{"compound": "Sr2GeO4", "space_group": "Pna21", "system": "C on O's site, site 4a at 0.14 0.33 0.61", "method": "r2SCAN with HSE06 band edges", "unpaired electron count at charge +4": 0.00, "unpaired electron count at charge +3": 1, "unpaired electron count at charge +2": 0.00, "unpaired electron count at charge +1": 1, "unpaired electron count at charge 0": 0.00, "unpaired electron count at charge -1": 1}